Compound	Space group	System	Theory	Remark	Result
cubic gold manganese silicide (AuMnSi)	F-43m	-	DFT (r2SCAN)	-	density of states within about 0.2 eV of the Fermi level 0.247 states/eV per atom; mean Fermi velocity 9.091 10⁵ m/s; spin polarisation near the Fermi level 46.42 %; largest spin moment on one atom 4.091 μB
rhombohedral scandium zirconium hydride (ScZrH4)	R-3m	on the lattice of ScTiH4	DFT (LDA)	-	density of states within about 0.2 eV of the Fermi level 0.221 states/eV per atom
cubic nickel silicide (NiSi2)	Fm-3m	+2.4% biaxial strain in the (001) plane, other dimensions held	DFT (LDA)	-	density of states within about 0.2 eV of the Fermi level 0.305 states/eV per atom; mean Fermi velocity 6.959 10⁵ m/s; energy relative to the unstrained cell 15.64 meV/atom; mean in-plane stress, positive in tension 7.704 GPa
trigonal CNRuTi	P3m1	-	DFT-PBEsol	-	density of states within about 0.2 eV of the Fermi level 0.529 states/eV per atom
Sn2CGe	P63mc	+1% biaxial strain in the (0001) plane	DFT (LDA)	-	density of states within about 0.2 eV of the Fermi level 0.134 states/eV per atom; energy relative to the unstrained cell 2.011 meV/atom; mean in-plane stress, positive in tension 1.606 GPa
1T-PtSe2	P-3m1	at 3 GPa	TPSS	-	density of states within about 0.2 eV of the Fermi level 0.228 states/eV per atom
Ag5CdSn2	Pmm2	+1% uniaxial strain along [100]	vdW-DF-cx	-	density of states within about 0.2 eV of the Fermi level 0.261 states/eV per atom; energy relative to the unstrained cell 0.616 meV/atom; uniaxial stress, positive in tension 0.710 GPa
Cu4S2SeTe	R3m	-	DFT-PBEsol	-	density of states within about 0.2 eV of the Fermi level 0.717 states/eV per atom
rhombohedral silver fluoride (Ag2F3)	R-3c	-	revPBE	-	density of states within about 0.2 eV of the Fermi level 1.081 states/eV per atom
hexagonal zirconium ruthenium silicide (ZrRuSi)	P-62m	-1% biaxial strain in the (0001) plane	DFT-PBEsol	-	density of states within about 0.2 eV of the Fermi level 0.453 states/eV per atom
Pt2Ni2GeSi3	Pm	+1.2% uniaxial strain along [001]	DFT-PBE	-	density of states within about 0.2 eV of the Fermi level 0.282 states/eV per atom; energy relative to the unstrained cell 1.019 meV/atom; uniaxial stress, positive in tension 1.962 GPa
orthorhombic copper cadmium silicide (CuCdSi)	Fmmm	-	DFT-PBEsol	-	density of states within about 0.2 eV of the Fermi level 0.330 states/eV per atom
orthorhombic intermetallic TiTaMo4	Amm2	+1.6% uniaxial strain along [001]	DFT-PBE	-	density of states within about 0.2 eV of the Fermi level 0.654 states/eV per atom; energy relative to the unstrained cell 2.800 meV/atom; uniaxial stress, positive in tension 3.375 GPa
tetragonal As2OTe2	P4/nmm	-	SCAN	doubtful	density of states within about 0.2 eV of the Fermi level 0.134 states/eV per atom
rhombohedral Ag2BiO6P	R3	+2.4% uniaxial strain along [0001], other dimensions held	PW91	doubtful	density of states within about 0.2 eV of the Fermi level 0.165 states/eV per atom
CoSi2	Fm-3m	on the lattice of RuSi2	DFT-PBEsol	-	density of states within about 0.2 eV of the Fermi level 0.508 states/eV per atom; mean Fermi velocity 5.659 10⁵ m/s; largest spin moment on one atom 0.000 μB